{"formula": "rhombohedral Cl₅CuLi₄", "sg": "R3m", "xc": "SCAN", "remark": "doubtful: it includes the strain energy of another functional's geometry", "formation enthalpy [eV atom⁻¹]": -1.77}
{"formula": "monoclinic S₂Se₂SnW", "sg": "Cm", "case": "2D sheet, 2 layers", "xc": "r2SCAN+rVV10", "remark": "doubtful", "electron work function [eV]": 5.89}